First-principles data

At the DFT-HSE06 level, the (110) surface of Pb2CdSeTe2 (space group C2/m) (4.2 Å film) shows an average nearest-neighbor distance of 2.744 Å, a film thickness measured between the outermost atomic centers of 2.483 Å and a separation of the closest pair of atoms of 2.664 Å.